DFT results

With PET-OMat-S (machine-learned potential), we obtain for the (110) surface of ScTaFe2 in Fm-3m (4.3 Å film) a surface energy per unit area of 1.79 J/m2.
Calculations on TaNbC(11-20) in P3m1, no. 156 (slab thickness = 4.7 Å) with PET-MAD-S 1.6 (machine-learned potential) yield a surface energy per unit area of 3.50 J/m2.
With MS2, we obtain for the (110) surface of zinc-blende GaP in F-43m (3.8 Å film) (remark: doubtful: it includes the strain energy of another functional's geometry) a surface energy per unit area of 0.70 J/m2. Experiment gives it a surface energy of 0.94 J/m² ((110) face, fracture energy, fracture experiments).
Calculations on LiPt2Sn(10-10) in P6_3/mmc, no. 194 (slab thickness = 3.9 Å) with SevenNet-0 (machine-learned potential) yield a surface energy per unit area of 1.16 J/m2.